Computed values

[HSE06 with spin–orbit coupling] tetragonal Al3Fe (P4_2/mnm, no. 136): undoped a-axis Seebeck coefficient at room temperature = 293 uV/K, undoped a-axis Seebeck coefficient at 600 K = 232 uV/K, undoped a-axis Seebeck coefficient at 900 K = 193 uV/K, c-axis Seebeck coefficient α_c (undoped, T = 300 K) = 438 uV/K, c-axis Seebeck coefficient α_c (undoped, T = 600 K) = 272 uV/K, c-axis Seebeck coefficient α_c (undoped, T = 900 K) = 199 uV/K
[r²SCAN with spin–orbit coupling] SnSb2Te4 (R-3m) (remark: The undoped crystal's own electrons and holes change the coefficient by 10 μV/K or more up to 10¹⁸ per cm³ at 300 K, up to 10¹⁹ at 600 K and up to 10²⁰ at 900 K, and the second set's often at heavier doping and lower temperature too. Those values hang on the gap, and on giving electrons and holes the same relaxation time. r2SCAN usually makes a gap too narrow. HSE06 gives these bands a gap of 0.12 eV): intrinsic S at room temperature = 25 uV/K, intrinsic S at 600 K = 98 uV/K, intrinsic S at 900 K = 79 uV/K
[r²SCAN with spin–orbit coupling] orthorhombic Cu2BaS2 (Pnma, no. 62): undoped a-axis Seebeck coefficient at 600 K = -328 uV/K, intrinsic S_bb(600 K) = -328 uV/K, c-axis Seebeck coefficient α_c (undoped, T = 600 K) = 606 uV/K
[HSE06 with spin–orbit coupling] Ba3AsN (C2/m): intrinsic S at 900 K = -41 uV/K